Simulation summary

MoCl5 on the bare (110) surface of rutile TiO2 (molecular adsorption, coverage 0.87 nm⁻²) was studied in r2SCAN+rVV10 (remark: at best metastable, as a reacted form is lower in r2SCAN+rVV10), where its shortest bond from adsorbate Cl to surface Ti equals 2.77 Å and its largest change in Mo-Cl bond length on adsorption equals -0.050 Å.